Computed values

unsupported (001) nanosheet comprising 6 cationic layers of orthorhombic Pca21-ZrO$_2$, polarization along c, 1×2 cell, OH⁻-capped positive face and H⁺-capped negative face with 2 of each per cell, 1 La replacing Zr and 1 F replacing O per 53 Å² cell, dopants at the film center by r2SCAN+rVV10 (remark: not checked against measurements) → mean change on doping in the bond vectors of cation layer 1, counted from the polarization's positive face 0.01 angstrom, mean change on doping in the bond vectors of cation layer 2, counted from the polarization's positive face 0.02 angstrom, mean change on doping in the bond vectors of cation layer 3, counted from the polarization's positive face 0.06 angstrom, mean change on doping in the bond vectors of cation layer 4, counted from the polarization's positive face 0.26 angstrom, mean change on doping in the bond vectors of cation layer 5, counted from the polarization's positive face 0.53 angstrom, mean change on doping in the bond vectors of cation layer 6, counted from the polarization's positive face 0.58 angstrom
a free-standing (-111) film of 6 cation layers cut from monoclinic (P21/c) Hf0.5Zr0.5O2, Hf and Zr in alternate planes, bare, doped with 1 Zn for Hf and 1 O vacancy per 44 Å² cell, dopants in the middle layers by r2SCAN+rVV10 (remark: not checked against measurements) → mean doping-induced bond-vector change in cation layer 1 from the surface, averaged over both faces 0.06 angstrom, mean doping-induced bond-vector change in cation layer 2 from the surface, averaged over both faces 0.15 angstrom, mean doping-induced bond-vector change in cation layer 3 from the surface, averaged over both faces 0.20 angstrom
unsupported 6-cation-layer HfO$_2$ (001) slab cleaved from the monoclinic P21/c phase, 2×1 cell with bare faces: 2 Gd substituted for Hf, 1 V_O, 53 Å² cell, dopant layer = 2nd cation layer from the surface by r2SCAN+rVV10 (remark: not checked against measurements; includes a move of the O vacancy to the surface) → average bond-vector change from doping in cation layer 1, counting from the doped side 0.71 angstrom, average bond-vector change from doping in cation layer 2, counting from the doped side 0.29 angstrom, average bond-vector change from doping in cation layer 3, counting from the doped side 0.13 angstrom, average bond-vector change from doping in cation layer 4, counting from the doped side 0.06 angstrom, average bond-vector change from doping in cation layer 5, counting from the doped side 0.03 angstrom, average bond-vector change from doping in cation layer 6, counting from the doped side 0.02 angstrom
unsupported (001) nanosheet comprising 6 cationic layers of orthorhombic Pca21-ZrO$_2$, c as the polar axis, (1×2) cell, adsorbates: 2 OH⁻ (positive face) and 2 H⁺ (negative face), defects per 53 Å² cell: 2 Nd_Zr and 1 V_O, dopant site: outermost cation layer at the negative polar face by r2SCAN+rVV10 (remark: not checked against measurements) → mean change on doping in the bond vectors of cation layer 1, counted from the polarization's positive face 0.00 angstrom, mean change on doping in the bond vectors of cation layer 2, counted from the polarization's positive face 0.01 angstrom, mean change on doping in the bond vectors of cation layer 3, counted from the polarization's positive face 0.02 angstrom, mean change on doping in the bond vectors of cation layer 4, counted from the polarization's positive face 0.07 angstrom, mean change on doping in the bond vectors of cation layer 5, counted from the polarization's positive face 0.29 angstrom, mean change on doping in the bond vectors of cation layer 6, counted from the polarization's positive face 0.98 angstrom
unsupported 6-cation-layer HfO$_2$ (001) slab cleaved from the monoclinic P21/c phase, 2×1 cell with bare faces: 1 La substituted for Hf, 1 H_i, 53 Å² cell, dopant layer = 2nd cation layer from the surface by r2SCAN+rVV10 (remark: not checked against measurements; includes a lasting rearrangement of the host; includes a move of the H to the surface) → average bond-vector change from doping in cation layer 1, counting from the doped side 0.64 angstrom, average bond-vector change from doping in cation layer 2, counting from the doped side 0.38 angstrom, average bond-vector change from doping in cation layer 3, counting from the doped side 0.12 angstrom, average bond-vector change from doping in cation layer 4, counting from the doped side 0.05 angstrom, average bond-vector change from doping in cation layer 5, counting from the doped side 0.03 angstrom, average bond-vector change from doping in cation layer 6, counting from the doped side 0.02 angstrom
a free-standing (101) film of 6 cation layers cut from anatase (I41/amd) TiO2, 2×1 cell, bare, doped with 1 Ba for Ti and 1 O vacancy per 39 Å² cell, dopants in the second cation layer by r2SCAN+rVV10 (remark: not checked against measurements) → average bond-vector change from doping in cation layer 1, counting from the doped side 0.81 angstrom, average bond-vector change from doping in cation layer 2, counting from the doped side 0.78 angstrom, average bond-vector change from doping in cation layer 3, counting from the doped side 0.07 angstrom, average bond-vector change from doping in cation layer 4, counting from the doped side 0.02 angstrom, average bond-vector change from doping in cation layer 5, counting from the doped side 0.01 angstrom, average bond-vector change from doping in cation layer 6, counting from the doped side 0.01 angstrom